compound; functional; remark; transition-state energy referenced to the vapour-phase reactant [eV]
MoO2I2(a) → MoOI2(a) + O(a) on the Mo(111) facet; RPBE//rev-vdW-DF2; it probably has a faster way to split; -4.77